When the reaction MoH(Cp)* → MoH* + (Cp)* on Mo(321) is calculated with harmonic transition-state theory on optB88-vdW//rev-vdW-DF2 (remark: the same calculation in rev-vdW-DF2 missed its lab check on barriers; only an estimate, as no saddle converged), the log10 of the forward rate coefficient in s⁻¹ at 200 °C is -0.3, the log10 of the forward rate coefficient in s⁻¹ at 300 °C is 2.1, the log10 of the forward rate coefficient in s⁻¹ at 400 °C is 3.7 and the log10(k_rev/s⁻¹) at 300 °C, per site at unit coverages is -0.9.